Calculated properties

- MgGaAlTe2Se2 (space group C2): r2SCAN+rVV10 and r2SCAN strongest Raman line 106 cm-1, strongest Raman line percent of area 36, strongest Raman line efficiency 2200 ×10⁻⁹ per cm per sr, total Raman efficiency 6000 ×10⁻⁹ per cm per sr, mean electronic permittivity 6.30
- Al4Y2Sr6O15 (space group C2): r²SCAN strongest Raman line 783 cm-1, strongest Raman line percent of area 5, strongest Raman line efficiency 4.5 ×10⁻⁹ per cm per sr, total Raman efficiency 91 ×10⁻⁹ per cm per sr, mean electronic permittivity 3.27
- Zr2FeNiSb2 (space group R3m): r²SCAN strongest Raman line 208 cm-1, strongest Raman line percent of area 24, strongest Raman line efficiency 4200 ×10⁻⁹ per cm per sr, total Raman efficiency 18000 ×10⁻⁹ per cm per sr, mean electronic permittivity 19.01
- BeHgTe2 (space group Cm): r2SCAN+rVV10 and r2SCAN strongest Raman line 64 cm-1, strongest Raman line percent of area 22, strongest Raman line efficiency 3200 ×10⁻⁹ per cm per sr, total Raman efficiency 14000 ×10⁻⁹ per cm per sr, mean electronic permittivity 9.54